monoclinic (P21/c) Hf0.5Zr0.5O2 with Ca on 6.25% of the cation sites and W on 6.25% of the cation sites, stress-free, one quasi-random Hf14Zr14Ca2W2O64 cell
functional: r²SCAN+rVV10
effective coordination number of Ca: 6.7
average length of bonds to Ca: 2.283 Å
effective coordination number of Hf: 6.6
average length of bonds to Hf: 2.125 Å
effective coordination number of Zr: 6.6
average length of bonds to Zr: 2.138 Å

V_O in amorphous In-Ga-O (In:Ga = 1:1 at. ratio), number of atoms: 180, sample index: 7, Fermi level: CBM, reference: ½O2
functional: HISS
remark: a learned potential made the glass; not checked against measurements
minimum formation energy among the sites for charge 0: 2.72 eV